{"compound": "rhombohedral BaTiO3", "space_group": "R3m", "system": "Zr on Ti's site", "method": "r²SCAN", "remark": "this charge state isn't settled", "d_NN(Zr–O) at q = +1 [Å]": 2.06, "displacement of Zr from the lattice site in charge state +1 [Å]": 0.15}